Computed values

Within rev-vdW-DF2, Co(CH2CHCH2)(CO)3* → Co(CH2CHCH2)(CO)2* + CO* on CH2CHCH2-precovered (2.6 nm⁻²) Co/Si-terminated CoSi(100) (cell cross-section 1.56 nm^2) (remark: the barrier may be too high, as the path starts above the reactants' lowest state) is found to have a r(Co···C) of the scissile bond in the transition structure of 2.84 Å, a modulus of the imaginary harmonic frequency of the transition structure on a rigid slab of 197 1/cm, a net Bader charge on the adsorbate in the activated complex of -1.27 e and a ZPE difference between transition state and initial state of -0.05 eV.